First-principles data

| Compound | Space group | System | Method | Remark | Result |
|---|---|---|---|---|---|
| AlInP2 | P-4m2, No. 115 | Pt incorporated on the Al sublattice | r²SCAN with HSE06 band edges | spin-orbit coupling matters here, and is left out; less sure for a partly filled d or f shell; a charge may not be stable | E(2+/1+) - E_VBM 0.01 eV; E_CBM - E(2+/1+) 2.26 eV |
| O at an interstitial site in amorphous In-Zn oxide (In:Zn = 5:1 at. ratio) | - | per-site values, averaged | HSE06 | a learned potential made the glass; not checked against measurements; it may sooner change its charge at most sites; a lower hop is often missed | lowest single-hop barrier (charge -2, the spare oxide ion moves on) 0.86 eV; lowest single-hop barrier (charge 0, the O-O bond passes to another pair of O) 1.52 eV |
| the reaction AlH(CH3)2* + NiCl2* → AlH(CH3)2Cl* + NiCl* on Al-terminated Ni2Al3(10-11) | - | - | r²SCAN+rVV10//rev-vdW-DF2 | this method puts whole depositions too far uphill | ΔE of reaction with adsorbates at infinite separation -0.06 eV |
| amorphous multicomponent oxide with In, Ga and Zn cations in a mole ratio of 10:1:1 | - | O atom (bonded to 3 In and 1 Zn; 3.48 Å from the defect) at interstitial H (charge -1; as a hydroxyl; nearest metals Ga at 2.4 Å, In at 2.6 Å, In at 2.7 Å, In at 2.7 Å and In at 3.2 Å) | r²SCAN | not checked against measurements; a learned potential made the glass; metals trap two of the electrons, and in HSE06 such forms are almost never as stable as charge +1; includes a lasting rearrangement of the glass; without the cell's charged background, about 0.2 eV higher per unit of positive charge; with the core hole its sign may differ | initial-state ΔBE(O 1s) vs. the O mean in the defect-free film 0.35 eV; initial-state O 1s core-level shift (CLS) from the same atom's binding energy in the pristine structure 0.15 eV |
| GaN(0001), with NH2 on three in four of the top Ga atoms and NH3 on the rest, after replacing 1.0 NH2 per nm² by Br | - | 1.05 nm² cell | r²SCAN+rVV10 | from a provisional projection; the polar slab has an unscreened field | mean Br-Ga ICOHP for added Br bonded to 1 Ga -4.55 eV; avg. Br-Ga bond order from ICOBI, added Br on 1 Ga 0.63 |
| bare MgO(100) modified by 2:1 F-for-O replacement (5.7/nm²) | - | recoil ejection of Mg from the surface, Mg kicked along the outward surface normal with 13.92 eV, bonded by 3 Mg-O and 2 Mg-F bonds, 2.27 Å beneath the topmost atom, 1.41 nm² supercell, T = 0 K, single trajectory | r²SCAN molecular dynamics | - | F_restoring on Mg at t = 5.19 fs 2.90 eV/Å; F_restoring on Mg at t = 10.67 fs 4.72 eV/Å; F_restoring on Mg at t = 15.71 fs 5.39 eV/Å; F_restoring on Mg at t = 22.75 fs 4.55 eV/Å; F_restoring on Mg at t = 31.33 fs 2.81 eV/Å; F_restoring on Mg at t = 39.81 fs 1.91 eV/Å |
| α-AlF3(01-12) at its sixfold site | - | reaction Al* + 3 F* + PMe3(g) → Al vacancy + AlF3(PMe3)(g) at a top Al atom (originally bonded to 6 F), 1.92 nm² cell | RPBE//r²SCAN+rVV10 | not checked against measurements | overall ΔE per removed atom 2.01 eV |
| RuSi | Pm-3m, No. 221 | Mn solute, rich limits from the elemental reference phases or the onset of spontaneous vacancy formation, neglecting secondary compound phases | RPBE on r²SCAN geometries | not checked against measurements | activation energy for interstitial diffusion at equilibrium under Ru-rich conditions, referenced to the most stable site 6.15 eV; activation energy for interstitial diffusion at equilibrium under Si-rich conditions, referenced to the most stable site 6.62 eV |
| amorphous multicomponent oxide with In, Ga and Zn cations in a mole ratio of 5:1:3 | - | O atom (bonded to 2 In and 1 Ga; 3.51 Å from the defect) at interstitial H (charge +1; as a hydroxyl; nearest metals In at 2.5 Å, Ga at 2.5 Å, Zn at 2.9 Å, In at 2.9 Å and In at 3.1 Å) | r²SCAN | such values missed their lab check; a learned potential made the glass; includes a lasting rearrangement of the glass | ¹⁷O NMR quadrupolar coupling parameter C_Q 4.96 MHz; EFG asymmetry parameter η 0.68 |
| reaction NiCp2* → Ni(Cp)* + (Cp)* on Ni/Si-terminated NiSi(111) precovered with 3.9 I per nm² | - | 1.54 nm² surface supercell | harmonic transition-state theory on rev-vdW-DF2 | this method missed its lab check on clean surfaces' barriers; the layer rearranges into a higher form than its reference, and a lower one may exist; DFT didn't follow the whole path; may be too fast, as any rise to the separated fragments isn't counted | log10(k_f/s⁻¹) at 200 °C 0.2; log10(k_f/s⁻¹) at 300 °C 2.4; log10(k_f/s⁻¹) at 400 °C 4.0 |
| H transfer from adsorbed COH to the Si/Ti-terminated C54-TiSi2(131) surface (unit cell with a < b < c) to give CO* and H* | - | - | r²SCAN+rVV10//rev-vdW-DF2 | not checked against measurements | ΔE of reaction with adsorbates at infinite separation -0.81 eV |
| hexafluoroacetylacetone (enol) adsorbed on bare TiN(111), ending in Ti | - | coverage 1.08 per nm², reacted: split into C5HOF6 (on Ti) and OH (on Ti), 1 C-O bond opened | rev-vdW-DF2 | the same calculation in r2SCAN+rVV10 missed its lab check; other products may be lower | reactive adsorption energy relative to the gas-phase molecule (negative = exothermic) -8.53 eV |
| reaction ZrI4* + H* → ZrI3* + HI* on Al-terminated D023-ZrAl3(110) | - | - | rev-vdW-DF2 | the saddle is only one stage's, and another may be higher; DFT didn't follow the whole path | breaking Zr-I bond distance at the TS 3.07 angstrom; d(I–H) at the transition state for the incipient bond 1.81 angstrom; magnitude of the TS imaginary frequency with the slab atoms held fixed 402 cm^-1; net adsorbate charge at the transition state from Bader analysis -0.93 e; change in forward activation energy on including zero-point energy -0.06 eV |
| TiO2(001) (anatase, hydroxylated, terminal OH at 4.7 nm⁻²) | - | surface Ti atom (bonded to 6 O; 1.5 Å below the adsorbate-free surface's top heavy atom) beside reacted NF3 (split into NO (with O from the slab, with no bond to the surface) and 3 × F (on Ti)), coverage = 0.78/nm2 | r²SCAN+rVV10 | the real surface's full reconstruction is left out; other products may be lower | minimum bond distance r_min(Ti–O) 1.81 angstrom; longest Ti–O bond 2.09 angstrom |
| cleavage of HCOOH* into HCOO* and H* on the (111) face of iridium predosed with 2.5 Me-amd per square nanometre | - | 1.61 nm² cell, Me-amd: N,N'-dimethylacetamidinate | harmonic transition-state theory on RPBE//rev-vdW-DF2 | the barrier may be too high, as the path starts above the reactants' lowest state | log10(k_f/s⁻¹) at 200 °C 3.7; log10(k_f/s⁻¹) at 300 °C 5.0; log10(k_f/s⁻¹) at 400 °C 6.0; log10 of the reverse reaction rate per site in s⁻¹ at unit coverages and 300 °C 7.3 |
| initially unpassivated cobalt (0001) surface with chlorine adsorbed to an areal density of 4.8 atoms/nm² | - | removal of one surface atom as CoCl2(g), surface unit cell of 0.63 nm² | rev-vdW-DF2//r²SCAN+rVV10 | not checked against measurements; an upper bound | lowest removal energy found among the sites, with any ligands supplied by the surface 5.80 eV |
| HfB2 | P6/mmm, No. 191 | Fe incorporated on the Hf sublattice, rich limits from the elemental reference phases or the onset of spontaneous vacancy formation, neglecting secondary compound phases | optB86b-vdW on r²SCAN geometries | not checked against measurements; may not be converged with the cell's size | defect formation energy of dissolved Fe, Hf-rich chemical potentials, bulk Fe reference 3.90 eV; defect formation energy of dissolved Fe, B-rich chemical potentials, bulk Fe reference 0.78 eV |
| isolated slab with 8 metal-atom layers built from bulk ferroelectric Pca21 Hf0.5Zr0.5O2 in the (101) orientation | - | P ∥ c, alternating Hf/Zr planes, 1 HCl(ads)/37 Å² on each face | PBEsol on r²SCAN+rVV10 geometries | not checked against measurements; includes the effect of the field from its faces' net charge; the bare film is only metastable; it may have no barrier to the lower form; only metastable | ΔE per adsorbed HCl with respect to the clean film (negative when adsorption is favored) -2.530 eV |
| a-In-Ga-O (cation ratio In:Ga = 3:1) | - | O atom (bonded to 2 In and 1 Ga; 3.73 Å from the defect) at two interstitial H from a split H2 (charge 0; as one H on metal and a hydroxyl; the metals nearest to either H are In at 1.9 Å, In at 2.4 Å, Ga at 2.4 Å, In at 2.5 Å and In at 2.9 Å) | r²SCAN | not checked against measurements; a learned potential made the glass; with the core hole its sign may differ | initial-state ΔBE(O 1s) vs. the O mean in the defect-free film -0.07 eV; initial-state O 1s core-level shift (CLS) from the same atom's binding energy in the pristine structure 0.04 eV |
| reaction of Ga(C2H5)I2 with HI to form GaI3 and C2H6 in the gas phase | - | - | ωB97X-D3(BJ) | - | entropy change of the reaction at 298 K and 1 bar -14.9 J/(mol K); change in zero-point energy on reaction 13.2 kJ/mol |
| amorphous SiO2 surface with 4.1 OH groups per nm² | - | band of the wag of CH2 bonded to C and Si (mixed with the rock of CH3 bonded to C; one mode per cell) at the reacting site before the step O-H* + O-Si(nPr)Cl2* → (O)2Si(nPr)Cl* + HCl (earlier: Si(nPr)Cl3 binds at O-H and loses Cl as HCl), 1.5 nm² supercell | r²SCAN+rVV10 | such values missed their lab check in r2SCAN+rVV10; one small patch, and a learned potential made the glass | wave number (harmonic) 1224 cm^-1; harmonic frequency ω of the deuterated analog (D for H) 1010 cm^-1 |
| S-doped cubic BN (F-43m) with 3.12% of the N sites substituted (2.7×10²¹ cm⁻³) | - | periodic charge-neutral doping, pristine r2SCAN lattice constants, SOC not included | r²SCAN | not checked against measurements | electron–dopant coupling strength (RMS matrix element × cell volume, Δk = 1.74 Å⁻¹, 0.00 eV from the CB edge) 10 eV Å³ |
| C-type Y2O3 | - | defect pair of Si incorporated on the Y sublattice and an Y vacancy, charge -1, spin 1/2, on the Y site with 6 O at a mean 2.28 Å and the Y site with 6 O at a mean 2.28 Å, about C1 symmetry, nucleus: Y with 6 O at 2.24 to 2.35 Å, 5.32 Å from the atom with the most spin | PBEsol on HSE06 geometries | this charge is never the stable one | integrated spin magnetization in the atom's Voronoi volume 0.001 electrons |
| an extra Rh atom in amorphous MgAl2O4 | - | charge +1, Fermi level at mid-gap, mean over cells' lowest sites | r²SCAN+rVV10 on r²SCAN geometries | not checked against measurements; a learned potential made the glass | solution energy relative to bulk Rh 2.92 eV; solution energy relative to an isolated Rh atom -2.86 eV |